aqueous oxidation of the Si-Sb bond of SiH2(OH)-SbH2 (a cluster model of antimony-doped silicon) by H2O2, multistep oxidation in 1 M etchant with 3 extra explicit solvent waters / ωB97M-V/C-PCM//B3LYP-D4 (remark: this method missed its lab check) / Gibbs energy barrier at 25 °C (largest rise from the reactants or any minimum reached first) 88.8 kJ/mol / log10 of the Eyring rate per bond in s⁻¹ (25 °C, 1 mol/L of etchant) -2.8
stepped Mo(321) with one Mo atom at a depth of 0.7 Å replaced by Ru / r2SCAN+rVV10 on rescaled rev-vdW-DF2 geometries (remark: the same calculation in rev-vdW-DF2 missed its lab check on pure metals) / substitution energy (Ru taken from solid Ru, Mo returned to solid Mo) 0.03 eV / segregation energy (from the like site 4.0 Å deep, negative if this site is favored) -0.50 eV
elementary step Ta(CH3NCH2)* → Ta* + CH3NCH2* on the Al-terminated Al3Ta(110) slab / rev-vdW-DF2 (remark: this method puts whole depositions too far uphill) / reaction energy (each species adsorbed separately) 1.10 eV
a-SiCN:H with 39 at.% H (modeled as Si36N22C28H54), reaction Si-H + HF → Si-F + H2 of one molecule with one Si-H bond, on average for 3 bonds taken as representative / r2SCAN on r2SCAN+rVV10 geometries (remark: the same calculation in r2SCAN+rVV10 missed its lab check on reaction energies; the glass is a bond-switching model) / reaction energy (from the free gas and the empty glass, with the by-product removed to the gas, negative if favourable) -1.49 eV
gaseous MoBr(CO)3⁺, triplet, cation of: bromotricarbonylmolybdenum / r2SCAN-D4//ωB97X-D3(BJ) (remark: the singlet is spin-contaminated, so the true gap is probably about twice this) / electronic energy of the singlet relative to the triplet 0.20 eV
aluminum adatom on the aluminum-terminated (101) face of Al4Ca (I4/mmm), lowest-energy termination, no surface reconstruction / r²SCAN (remark: not checked against measurements; this ideal face wouldn't be stable in equilibrium) / Vineyard attempt frequency (along [010]) 41 THz / magnitude of the saddle's imaginary frequency (along [010]) 0.0 THz
otherwise hydrogen-terminated Si(001) 2x1 surface, reaction Si3H8(g) → Si2H5* + SiH3* (dissociative adsorption) at the two atoms of one dimer (bare Si and bare Si), 2.36 nm² slab cell / transition-state theory on r2SCAN+rVV10 (remark: this method missed its lab check on barriers; a lower path may exist) / log10 of the rate of crossing the barrier in s⁻¹ (from the gas at 1 Torr, per free site, 400 °C) 0.2 / log10 of the rate of crossing the barrier in s⁻¹ (from the gas at 1 Torr, per free site, 600 °C) 0.4 / log10 of the rate of crossing the barrier in s⁻¹ (from the gas at 1 Torr, per free site, 800 °C) 0.5 / log10 of the rate of crossing the barrier in s⁻¹ (from the gas at 1 Torr, per free site, 1000 °C) 0.7 / log10 of the rate constant of crossing the barrier in s⁻¹ (from the adsorbed state, 400 °C) 8.7 / log10 of the rate constant of crossing the barrier in s⁻¹ (from the adsorbed state, 600 °C) 9.7
low-density a-InGaZnO4 model with ρ = 4.75 g·cm⁻³, Zn atom (bonded to 3 O; 3.28 Å from the defect) at an O vacancy (charge +2; the missing O was bonded to 1 In and 2 Ga; nearest metals In at 2.5 Å, Ga at 2.6 Å, Ga at 2.8 Å, Zn at 3.3 Å and Zn at 3.3 Å) / HSE06 on r2SCAN geometries (remark: such values missed their lab check; a learned potential made the glass) / quadrupole coupling C_Q of ⁶⁷Zn 51.9 MHz
B-doped monoclinic Hf0.5Zr0.5O2 (P21/c) with B on 12.5% of cation sites and charge-compensating vacancies on 3.12% of O sites, no applied stress, one SQS realization with cell contents Hf14Zr14B4O62 / PBEsol (remark: not checked against measurements) / calculated band gap (counting any defect levels) 3.78 eV
c-HfO2 (110) slab in vacuum (Fm-3m, 8 cation layers), clean surface / PBEsol on r2SCAN+rVV10 geometries (remark: not checked against measurements) / energy of the crystal that it was cut from relative to the bulk monoclinic (P21/c) phase 203.4 meV per cation
nitrogen-on-oxygen substitutional defect in amorphous indium-gallium-zinc oxide (In:Ga:Zn molar ratio of 3:1:2), at an O site originally bonded to Zn at 1.94 Å, Ga at 1.95 Å, Zn at 2.06 Å, In at 2.24 Å, Fermi level at the conduction band minimum, against ½N2 and ½O2 / DD-PBE0 (remark: a learned potential made the glass; not checked against measurements, and a related check on crystals missed; a single hole may be bound too weakly; one site in one model; may include the glass's own relaxation) / formation energy (charge 0) 4.71 eV
Si30B8O72 model of borosilicate glass with four B for every 15 Si, one Ar atom, at one cell's limiting aperture, a ring window of 7 Si, 1 B and 8 O atoms, centered 1.94 Å from the closest atom of the undeformed glass, nearest contact Ar–O 2.65 Å / r2SCAN on r2SCAN+rVV10 geometries (remark: not checked against measurements; the glass is a bond-switching model) / barrier to permeation (highest point of the easiest path through the glass, relative to the free gas) 1.56 eV / barrier to diffusion (highest point of the easiest path through the glass, relative to the lowest site) 1.62 eV